Computed values

We ran DFT-PBEsol on Ti3ZrC3 in Cmcm and found that its calculated band gap is 0.00 eV.